Simulation summary

Calculations on monoclinic Mn1 O3 Sr2 (C2/m) with PBEsol+DMFT yield a long-time d-shell moment in the paramagnet (maximum over sites) of 4.569 μ_B and a largest instantaneous d-electron local moment of 4.613 μ_B.

With PBEsol+DMFT, we obtain for TiAl3-type NbGa₃ a long-time d-shell moment in the paramagnet (maximum over sites) of 0.078 μ_B, a largest instantaneous d-electron local moment of 1.713 μ_B and a quasiparticle mass renormalization of 1.087.

Calculations on Ti2AlAg (P4/mmm) with PBEsol+DMFT yield a long-time d-shell moment in the paramagnet (maximum over sites) of 0.468 μ_B, a largest instantaneous d-electron local moment of 1.710 μ_B and a quasiparticle mass renormalization of 1.503.

With PBEsol+DMFT, we obtain for Zr3Co2In3 (P-62m) a long-time d-shell moment in the paramagnet (maximum over sites) of 0.201 μ_B, a largest instantaneous d-electron local moment of 1.468 μ_B and a quasiparticle mass renormalization of 1.204.

With PBEsol+DMFT, we obtain for Ti3N (P6322) a long-time d-shell moment in the paramagnet (maximum over sites) of 0.104 μ_B, a largest instantaneous d-electron local moment of 1.596 μ_B and a quasiparticle mass renormalization of 1.222.

With PBEsol+DMFT, we obtain for 1T-NbSe2 (P-3m1) a long-time d-shell moment in the paramagnet (maximum over sites) of 0.157 μ_B, a largest instantaneous d-electron local moment of 1.707 μ_B and a quasiparticle mass renormalization of 1.127.

Calculations on hexagonal Co6 Ga1 Sn4 Zn1 (P6/mmm) (using the Co₆ZnGaGe₄ cell parameters) with PBEsol+DMFT yield a long-time d-shell moment in the paramagnet (maximum over sites) of 0.289 μ_B, a largest instantaneous d-electron local moment of 1.318 μ_B and a quasiparticle mass renormalization of 1.560.

With PBEsol+DMFT, we obtain for tetragonal Mn3 Nb2 Ti1 (P4/mmm) (+1% strain applied along the [100] axis) a long-time d-shell moment in the paramagnet (maximum over sites) of 0.266 μ_B, a largest instantaneous d-electron local moment of 1.892 μ_B and a quasiparticle mass renormalization of 1.366.

Calculations on cubic Co4 Sc1 Zn1 (F4̄3m) (+1.5% strain applied along the [111] axis) with PBEsol+DMFT yield a long-time d-shell moment in the paramagnet (maximum over sites) of 0.570 μ_B, a largest instantaneous d-electron local moment of 1.514 μ_B and a quasiparticle mass renormalization of 1.979.

With PBEsol+DMFT, we obtain for tetragonal La1 Ru1 Si1 (P4/nmm) a long-time d-shell moment in the paramagnet (maximum over sites) of 0.050 μ_B, a largest instantaneous d-electron local moment of 1.447 μ_B and a quasiparticle mass renormalization of 1.038.

With PBEsol+DMFT, we obtain for monoclinic Au2 Pd3 Sn1 (P2/m) a long-time d-shell moment in the paramagnet (maximum over sites) of 0.018 μ_B, a largest instantaneous d-electron local moment of 0.659 μ_B and a quasiparticle mass renormalization of 1.020.

Calculations on hexagonal N6 Ta5 V1 (P6̄) with PBEsol+DMFT yield a long-time d-shell moment in the paramagnet (maximum over sites) of 0.119 μ_B, a largest instantaneous d-electron local moment of 1.691 μ_B and a quasiparticle mass renormalization of 1.157.